{"compound": "NbWSe₂Te₂", "space_group": "P6̄m2", "method": "LDA", "remark": "doubtful", "N(E) within ~0.4 eV of EF [states/eV per atom]": 0.510}
{"compound": "MgZn2-type LuOs₂", "method": "PBE", "N(E) within ~0.4 eV of EF [states/eV per atom]": 0.928}
{"compound": "TiNbCN", "space_group": "P-1", "system": "neutral Ti-on-Nb antisite, 32-atom cell", "method": "vdW-DF-C09", "N(E) within ~0.4 eV of EF [states/eV per atom]": 0.349}
{"compound": "1T-PtTe₂", "system": "neutral Pt vacancy, 27-atom cell", "method": "rev-vdW-DF2", "N(E) within ~0.4 eV of EF [states/eV per atom]": 0.433}
{"compound": "WSiC₂", "space_group": "P4̄m2", "method": "LDA", "N(E) within ~0.4 eV of EF [states/eV per atom]": 0.617}
{"compound": "Hf₄C₃N", "space_group": "Pm3̄m", "system": "neutral Hf vacancy (next to 4 C and 2 N), 32-atom cell", "method": "SCAN", "N(E) within ~0.4 eV of EF [states/eV per atom]": 0.167}
{"compound": "fluorite-type ScH₂", "space_group": "Fm3̄m", "system": "O on the H site, 3.12% O", "method": "LDA", "N(E) within ~0.4 eV of EF [states/eV per atom]": 0.242}
{"compound": "NbTi₃C₄", "space_group": "R3̄m", "method": "LDA", "N(E) within ~0.4 eV of EF [states/eV per atom]": 0.245}
{"compound": "ordered W₀.₅Mo₀.₅Te₂", "system": "Ta on the Mo site in a sheet, 1 in 6", "method": "PBE", "N(E) within ~0.4 eV of EF [states/eV per atom]": 0.271}
{"compound": "Ta₃V", "space_group": "P2/m", "system": "under -0.8% of biaxial strain in the (001) plane ({211} on the underlying cubic axes)", "method": "PBEsol", "N(E) within ~0.4 eV of EF [states/eV per atom]": 1.383}
{"compound": "Si₂CGe", "space_group": "Pmn2₁", "system": "B on the C site, 12.5% B", "method": "PBEsol", "N(E) within ~0.4 eV of EF [states/eV per atom]": 0.101}
{"compound": "NbW₂MoSe₈", "space_group": "Pmm2", "method": "r2SCAN+rVV10", "N(E) within ~0.4 eV of EF [states/eV per atom]": 0.246}
{"compound": "HfZr₂TiN₄", "space_group": "P2/m", "system": "Cl on the N site (next to 2 Hf, 1 Ti and 3 Zr), 1 in 16", "method": "PBEsol", "N(E) within ~0.4 eV of EF [states/eV per atom]": 0.360}
{"compound": "Bi₂RuFeO₆", "space_group": "R3", "method": "PBEsol", "remark": "not the ground state", "N(E) within ~0.4 eV of EF [states/eV per atom]": 0.679, "spin polarization P close to the Fermi level [%]": -1.67, "maximum atom-resolved spin moment [Bohr magnetons]": 3.370}
{"compound": "Ti₃VO₈", "space_group": "C2/m", "method": "AM05", "remark": "doubtful", "N(E) within ~0.4 eV of EF [states/eV per atom]": 0.290, "spin polarization P close to the Fermi level [%]": 80.09}
{"compound": "TiTaCN", "space_group": "R3m", "system": "neutral C interstitial, 28-atom cell", "method": "AM05", "N(E) within ~0.4 eV of EF [states/eV per atom]": 0.339}
{"compound": "ordered CuSe₀.₅Te₀.₅", "space_group": "Pmm2", "system": "neutral Se vacancy, 32-atom cell", "method": "LDA", "N(E) within ~0.4 eV of EF [states/eV per atom]": 0.478}
{"compound": "La4BiSb", "space_group": "I4mm", "method": "PBE", "N(E) within ~0.4 eV of EF [states/eV per atom]": 1.215}
{"compound": "Zr₃CN", "space_group": "R3c", "method": "PBE", "N(E) within ~0.4 eV of EF [states/eV per atom]": 0.621}
{"compound": "α-Zr", "space_group": "P6₃/mmc", "method": "PBE", "N(E) within ~0.4 eV of EF [states/eV per atom]": 1.085}
{"compound": "YAuZn₄", "space_group": "P6/mmm", "system": "Ag on the Au site, 16.7% Ag", "method": "PBE", "N(E) within ~0.4 eV of EF [states/eV per atom]": 0.411}
{"compound": "L10 NiPt", "method": "r2SCAN+rVV10", "remark": "doubtful: the average over energy may be far from the value at the Fermi level itself, and can even change the other way", "N(E) within ~0.4 eV of EF [states/eV per atom]": 1.018}
{"compound": "AlB2-type NbB₂", "space_group": "P6/mmm", "system": "C on the B site, under +1.2% of biaxial strain in the (0001) plane, 6.25% C", "method": "PBEsol", "N(E) within ~0.4 eV of EF [states/eV per atom]": 0.342}
{"compound": "ordered In₀.₅Ga₀.₅Sb", "space_group": "Cm", "method": "r2SCAN", "N(E) within ~0.4 eV of EF [states/eV per atom]": 0.350}